DFT results

crystal	space group	system	method	remark	result
tetragonal intermetallic SrPt$_{2}$CuGa	I$\bar{4}$m2	(100) facet, 8.3 Å thick layer	HISS	-	density of states within about 0.2 eV of the Fermi level 0.329 states/eV per atom
Pt2Pd8Sn	C2/m	(001) surface, 17.8 Å film	r²SCAN	-	density of states within about 0.2 eV of the Fermi level 1.264 states/eV per atom
Mo3VSe7Te	Cm	sheet, 2 layers	HSEsol	-	density of states within about 0.2 eV of the Fermi level 0.352 states/eV per atom
monoclinic yttrium scandium sulfide YSc$_{5}$S$_{6}$	C2/m	(010) facet, 16.5 Å thick layer	HISS+SOC	-	density of states within about 0.2 eV of the Fermi level 0.330 states/eV per atom
tetragonal intermetallic Rh$_{5}$Pt$_{4}$	I4/mmm	(001) facet, 7.7 Å thick layer	MS1	-	density of states within about 0.2 eV of the Fermi level 1.571 states/eV per atom
hexagonal intermetallic La$_{3}$Pt$_{2}$In$_{3}$	P$\bar{6}$2m	(10$\bar{1}$0) facet, 13.5 Å thick layer	HSE	-	density of states within about 0.2 eV of the Fermi level 0.544 states/eV per atom
tetragonal intermetallic InSn$_{2}$	I4/mmm	-	DFT-LDA	-	density of states within about 0.2 eV of the Fermi level 0.531 states/eV per atom
rhombohedral hafnium tantalum niobium carbide HfTaNb$_{2}$C$_{4}$	R3m	-	r²SCAN+SOC	-	density of states within about 0.2 eV of the Fermi level 0.288 states/eV per atom
monoclinic C2 Hf4 N3 Zr1	C2/m	-	r²SCAN+rVV10+SOC	-	density of states within about 0.2 eV of the Fermi level 0.227 states/eV per atom
BaRuZnP	P4/nmm	(100) surface, 7.9 Å film	BEEF-vdW	-	density of states within about 0.2 eV of the Fermi level 0.613 states/eV per atom
Ta4Mo3	C2/m	(100) surface, 15.2 Å film	GGA-PBEsol	-	density of states within about 0.2 eV of the Fermi level 0.793 states/eV per atom
cubic intermetallic TiFe$_{2}$Rh	F$\bar{4}$3m	-	SCAN+rVV10	-	density of states within about 0.2 eV of the Fermi level 0.429 states/eV per atom; mean Fermi velocity 2.952 10⁵ m/s; spin polarisation near the Fermi level 0.55 %; largest spin moment on one atom 3.122 μB
Pd5Cu4	I4/mmm	(110) surface, 17.0 Å film	r²SCAN	doubtful	density of states within about 0.2 eV of the Fermi level 0.742 states/eV per atom
L21 TiCu$_{2}$Al	-	-	DFT-LDA	-	density of states within about 0.2 eV of the Fermi level 0.425 states/eV per atom; mean Fermi velocity 4.975 10⁵ m/s
MgHfAs2	R-3m	(11-20) surface, 5.7 Å film	r²SCAN	-	density of states within about 0.2 eV of the Fermi level 0.417 states/eV per atom
tetragonal tin bismuth telluride Sn$_{4}$BiTe$_{5}$	I4/m	(110) facet, 7.0 Å thick layer	r²SCAN+SOC	-	density of states within about 0.2 eV of the Fermi level 0.207 states/eV per atom
AuBi2Sb	R-3m	(10-10) surface, 6.2 Å film	r²SCAN	-	density of states within about 0.2 eV of the Fermi level 0.320 states/eV per atom
intermetallic Ti$_{4}$In	-	slab model of the (010) surface, t$_{film}$ ≈ 8 Å, surface ∥ parent {001}_tet	r²SCAN	doubtful: the cells may be in different spin or electronic states, so their differences needn't come from the stated change	density of states within about 0.2 eV of the Fermi level 1.657 states/eV per atom
orthorhombic intermetallic CaLa$_{2}$Zn	Immm	(001) facet, 12.3 Å thick layer	N12	-	density of states within about 0.2 eV of the Fermi level 1.874 states/eV per atom
tetragonal intermetallic Rh$_{4}$PtGa$_{5}$	P4/mmm	(110) facet, 4.1 Å thick layer	GAM	doubtful	density of states within about 0.2 eV of the Fermi level 0.519 states/eV per atom
tetragonal lanthanum chromium phosphide LaCr$_{2}$P$_{2}$	I4/mmm	-	r²SCAN	-	density of states within about 0.2 eV of the Fermi level 0.704 states/eV per atom; spin polarisation near the Fermi level -26.28 %; largest spin moment on one atom 2.254 μB
orthorhombic tantalum vanadium germanide TaVGe	Pnma	(010) facet, 3.4 Å thick layer	r²SCAN	-	density of states within about 0.2 eV of the Fermi level 0.804 states/eV per atom
MgLaCuGa2	I-4m2	-	GGA-PBEsol	-	density of states within about 0.2 eV of the Fermi level 0.480 states/eV per atom; shear modulus (Hill average) 42.29 GPa; Young's modulus (Hill average) 106.5 GPa; elastic constant C11 125.3 GPa; elastic constant C12 44.61 GPa; elastic constant C13 54.99 GPa
trigonal intermetallic Co$_{3}$AgCu$_{2}$	P3m1	(11$\bar{2}$0) facet, 7.7 Å thick layer	optB88-vdW	-	density of states within about 0.2 eV of the Fermi level 0.893 states/eV per atom; spin polarisation near the Fermi level -61.52 %; largest spin moment on one atom 1.865 μB